| Formula | Symmetry | System | Theory | Remark | Result |
|---|---|---|---|---|---|
| monoclinic ZrO2 | P2_1/c, No. 14 | Fe substitutional on Zr (FeZr), defect conc. 1E20/cm3, q = -1, 5 unpaired e⁻, directional avg., excl. free-carrier scattering | HSE06 (partly with r2SCAN force constants) + T-matrix and Boltzmann transport | the same calculation in r2SCAN missed its lab check on dopants that give free carriers; the defect's scattering is probably a little low; leaves out scattering by the defect's spin or reorientation; the host's anharmonic force constants fit less well than usual | lattice thermal conductivity at 300 K with defect scattering from force-constant changes only 8.83 W/(m K) |
| aminated monoclinic HfO2(001), with 3.8 bridging NH2 and 3.8 bridging OH per nm², then modified (added HF: 5.7 per nm²) | - | recoil ejection of F from the surface, momentum imparted along the outward normal to F lying 2.32 Å below the uppermost atom and held to the surface by 1 F-Hf bond, 1.06 nm² surface cell at 0 K | PBEsol on r2SCAN geometries | not checked against measurements | E_removal (neutral F to infinite separation, unrelaxed) 7.58 eV |
| amorphous SiO2 with a free OH surface concentration of 1.4 × 10¹⁴ cm⁻² | - | one impact of a neutral 25 eV H atom, normal incidence, impact parameters 0.34 Å to O (0.6 Å deep) and 1.46 Å to Si (1.2 Å deep), slab at 0 K, depth measured from the topmost host atom, positive inward | r2SCAN molecular dynamics | one trajectory, not a mean; a learned potential made the glass | projectile–nearest-atom separation at 0.1 fs 2.82 Å; projectile–nearest-atom separation at 1 fs 2.20 Å; projectile–nearest-atom separation at 2 fs 1.58 Å; projectile–nearest-atom separation at 2.9 fs 0.98 Å; projectile–nearest-atom separation at 3.8 fs 0.57 Å; projectile–nearest-atom separation at 4.1 fs 0.62 Å |
| clean Si(001)-(2×1) surface | - | band of the Si-B stretch of BH2 bonded to Si and Sn (one mode per cell) at the reacting site after the step BH3(g) → BH2* + H* (at the two atoms of one dimer (bare Si and bare Sn)), in-plane cell area of 2.4 nm² | PBEsol | the product may have lower forms | avg. bond length (stretching bonds) 2.056 Å |
| non-crystalline In-Zn oxide of metal composition In:Zn = 1:5 | - | Zn atom (bonded to 4 O; 2.92 Å from the defect) at interstitial H (charge -1; as H on metal; nearest metals In at 1.8 Å, Zn at 2.7 Å, In at 2.8 Å, Zn at 2.9 Å and Zn at 2.9 Å) | HSE06 on r2SCAN geometries | such values missed their lab check; a learned potential made the glass; usually not the lowest form at this charge; includes a lasting rearrangement of the glass | ⁶⁷Zn quadrupole coupling constant (C_Q) 23.9 MHz |
| hydroxylated α-Al2O3(0001), with 15.3 bridging OH per nm² | - | reaction O-H* + SnCl4 → O-SnCl3* + HCl (first ligand exchange), 1.37 nm² cell | transition-state theory on r2SCAN+rVV10 | this method missed its lab check on barriers; the products lie above the transition state | decadic logarithm of the unimolecular rate constant (s⁻¹) for reaction of the adsorbed complex at 100 °C 4.6; decadic logarithm of the unimolecular rate constant (s⁻¹) for reaction of the adsorbed complex at 200 °C 6.3; decadic logarithm of the unimolecular rate constant (s⁻¹) for reaction of the adsorbed complex at 300 °C 7.4; decadic logarithm of the unimolecular rate constant (s⁻¹) for reaction of the adsorbed complex at 400 °C 8.2 |
| single interstitial Zr atom in a-TaC | - | largest interstitial voids as initial sites, relaxed, arithmetic mean over sites | PBEsol on r2SCAN geometries | the same calculation in r2SCAN missed its lab check; a learned potential made the glass; an estimate, as the glass settled further at some sites; the glass settled further at some sites; single hops understate the barrier to diffusion | insertion energy at the transition state of the easiest hop, with respect to bulk Zr 0.31 eV |
| RuSi | Pm-3m, No. 221 | Sb impurity, chemical potentials bounded by the elemental phases or spontaneous vacancy formation, competing compounds not considered | r2SCAN | this method missed its lab check; may not be converged with the cell's size; this route is in doubt | equilibrium activation energy for diffusion by the Ru vacancy mechanism, relative to its most stable site (Ru-rich limit) 6.87 eV; activation energy for Ru-vacancy-mediated diffusion at equilibrium under Si-rich conditions, referenced to the most stable site 6.06 eV |